Computed values

formula; symmetry; functional; remark; formation energy [eV per atom]
Mo2Ti2S3Te5; P3m1; PET-OMAD-S (machine-learned potential); doubtful: it includes the strain energy of another functional's geometry; -0.63
tetragonal La2HfRh4Ge3; P-4m2, no. 115; PET-MAD-S 1.6 (machine-learned potential); -; -0.99
orthorhombic InTaO4; Cmc2_1, no. 36; BEEF-vdW; doubtful: it includes the strain energy of another functional's geometry; -2.27
monoclinic Ta2Mo5; C2/m, no. 12; r2SCAN+SOC; doubtful: it includes the strain energy of another functional's geometry; -0.15
cubic Pb2RuBiO6; Fm-3m, no. 225; r2SCAN+rVV10; doubtful: it includes the strain energy of another functional's geometry; -1.17
Ta3SnC4; Pm; PBEsol; -; 0.52
tetragonal UPd2Si2; I4/mmm, no. 139; PBEsol; -; -0.63
Ti2ZrSe2Te4; P3m1; r2SCAN+rVV10; -; -0.88
Cd3Zn5Se4Te4; R3m; r2SCAN; -; -0.63
Mo2CrN; P63/mmc; HSE06; doubtful: it includes the strain energy of another functional's geometry; 0.17
tetragonal SrMnAl6; P4/mmm, no. 123; HSE06; doubtful; -0.09
rhombohedral Ta5Ge2C3; R-3m, no. 166; PET-OMAD-S (machine-learned potential); -; -0.59
SrCa4Ag5; P4/mmm; BLYP; doubtful: it includes the strain energy of another functional's geometry; -0.45
trigonal SrCaAu2Ga2; P-3m1, no. 164; PBEsol; -; -0.67
trigonal CsAgPtF6; P312, no. 149; HSE06; doubtful: it includes the strain energy of another functional's geometry; -1.84
cubic ScNi4Zn; F-43m, no. 216; LDA; doubtful: it includes the strain energy of another functional's geometry; -0.44